## bcc Mo Σ3 (111)[1-10] symmetric tilt grain boundary containing Zr solute, one solute atom per 0.69 nm²
r²SCAN results
remark: only its sign was checked against measurements
Rice-Wang change in the work of separation per solute atom (negative if embrittling) (solute at its most stable site on either fracture surface): -0.51 eV
change in the work of separation per area (solute at its most stable site on either fracture surface): -0.12 J/m²

## fcc Cu Σ9 (114)[1-10] symmetrical tilt grain boundary with Ag impurity, one solute atom per 1.08 nm²
PBEsol results
remark: only its sign in r2SCAN was checked against measurements
Rice-Wang change in the work of separation per solute atom (negative if embrittling) (solute at its most stable site on either fracture surface): -0.23 eV

## Ru (hcp) sigma-7 (21-30)[0001] symmetric tilt boundary containing Co, one solute atom per 0.61 nm²
PBEsol results
remark: only its sign in r2SCAN was checked against measurements; the host has moments that may be an artifact
Rice-Wang change in the work of separation per solute atom (negative if embrittling) (solute left where the cleavage finds it): 0.14 eV